DFT results

## Cd4Rh2Mn (P4/mmm, tetragonal)
MACE-MPA-0 (machine-learned potential) results
elastic stiffness c44: 47.13 GPa
VRH Poisson's ratio: 0.400
polycrystalline longitudinal sound velocity: 3.587 km/s
polycrystalline shear wave velocity: 1.463 km/s
θD from elastic constants: 184.3 K

## Ta2W7 (P-3m1)
PET-OMat-S (machine-learned potential) results
elastic stiffness c44: 118.1 GPa
VRH Poisson's ratio: 0.318
polycrystalline longitudinal sound velocity: 4.783 km/s
polycrystalline shear wave velocity: 2.470 km/s
θD from elastic constants: 323.2 K

## MnCa2Br6 (R-3, rhombohedral)
BEEF-vdW results
elastic stiffness c44: 2.96 GPa
largest local magnetic moment (spin contribution): 4.480 Bohr magnetons
VRH Poisson's ratio: 0.285

## Mg8RhU2 (P4/mmm, tetragonal)
PET-OMat-S (machine-learned potential) results
elastic stiffness c44: 33.91 GPa
VRH Poisson's ratio: 0.263
polycrystalline longitudinal sound velocity: 3.917 km/s
polycrystalline shear wave velocity: 2.221 km/s
θD from elastic constants: 256.0 K

## CuCo2Zr3 (P4/mmm, tetragonal)
MACE-MPA-0 (machine-learned potential) results
elastic stiffness c44: 23.11 GPa
VRH Poisson's ratio: 0.394
polycrystalline longitudinal sound velocity: 4.545 km/s
polycrystalline shear wave velocity: 1.902 km/s
θD from elastic constants: 250.6 K

## Zn5SnSe2Te4 (P3m1, trigonal)
PET-MAD-S 1.6 (machine-learned potential) results
elastic stiffness c44: 16.03 GPa
VRH Poisson's ratio: 0.298
polycrystalline longitudinal sound velocity: 3.607 km/s
polycrystalline shear wave velocity: 1.935 km/s
θD from elastic constants: 210.3 K

## CoV4Ta5 (P4/mmm, tetragonal)
PET-OMat-S (machine-learned potential) results
elastic stiffness c44: 32.95 GPa
VRH Poisson's ratio: 0.401
polycrystalline longitudinal sound velocity: 4.318 km/s
polycrystalline shear wave velocity: 1.757 km/s
θD from elastic constants: 237.3 K

## Hf2Mn2CSi2 (I4/mmm, tetragonal)
HSE06 results
remark: doubtful
elastic stiffness c44: 61.60 GPa
VRH Poisson's ratio: 0.189
polycrystalline longitudinal sound velocity: 5.295 km/s
polycrystalline shear wave velocity: 3.280 km/s
θD from elastic constants: 434.7 K

## Fe4RhPd3 (P4/mmm)
PET-OMat-S (machine-learned potential) results
elastic stiffness c44: 97.87 GPa
VRH Poisson's ratio: 0.287
polycrystalline longitudinal sound velocity: 4.900 km/s
polycrystalline shear wave velocity: 2.679 km/s
θD from elastic constants: 372.1 K

## MnGeO3 (R32, rhombohedral)
r²SCAN results
remark: not the ground state
elastic stiffness c44: 72.97 GPa
largest local magnetic moment (spin contribution): 4.269 Bohr magnetons
VRH Poisson's ratio: 0.333
polycrystalline longitudinal sound velocity: 7.259 km/s
polycrystalline shear wave velocity: 3.636 km/s
θD from elastic constants: 557.6 K
measured: MnGeO3 (ilmenite structure, R-3): longitudinal speed of sound 6.96 km/s (polycrystal), transverse speed of sound 3.61 km/s (polycrystal); MnGeO3 (orthopyroxene (enstatite type), Pbca): Debye temperature 230 K (calorimetric, from heat capacity between 15.6 and 29 K); MnGeO3 (orthorhombic, Pbca): ordered moment 4.37 μB (for Mn, 1.1 K, Mn I site)

## AlPd3 (Pm-3m, cubic)
PBEsol results
elastic stiffness c44: 96.58 GPa
VRH Poisson's ratio: 0.351
polycrystalline longitudinal sound velocity: 5.238 km/s
polycrystalline shear wave velocity: 2.511 km/s
θD from elastic constants: 346.8 K

## CdAg3KC6N6 (P312, trigonal)
MACE-MPA-0 (machine-learned potential) results
remark: doubtful: it relaxed to a cell whose proportions differ from the given one's by over 8%
elastic stiffness c44: 9.80 GPa
VRH Poisson's ratio: 0.380
polycrystalline longitudinal sound velocity: 3.520 km/s
polycrystalline shear wave velocity: 1.548 km/s
θD from elastic constants: 186.7 K